Simulation summary

* intermetallic Ba8Cu3Au3Zn2 (Fmm2), Fmm2 order with 25% unlike pairs: hybrid DFT (HSE06) calculated bandgap energy 0.0 eV
* ordered In0.625Ga0.375As0.625Sb0.375 (R3m), +2.4% biaxial strain in the (0001) plane: CHGNet 0.3.0+D3(BJ) (machine-learned potential) (remark: doubtful: it relaxed to a cell whose proportions differ from the given one's by over 8%) E_strain 1.870 meV per atom, average of the two in-plane principal stresses (tension taken as positive) 0.435 GPa
* yttrium disulfide (YS2) (C2/m): MACE-MPA-0 (machine-learned potential) E_form -1.7 eV/atom
* ordered In0.5Al0.5Sb (R3m), -2% biaxial strain in the (0001) plane: DFT-LDA (remark: doubtful: the gap is so narrow that the bands may be inverted) electron effective mass m* 0.02 m₀